Calculated properties

CHGNet 0.3.0 (machine-learned potential) gives CoSn2 (cobalt distannide) (I4/mcm, #140) (uniaxial [110] strain of -3%) an elastic strain energy of 1.333 meV atom⁻¹ and a uniaxial stress σ (positive in tension) of -0.887 GPa.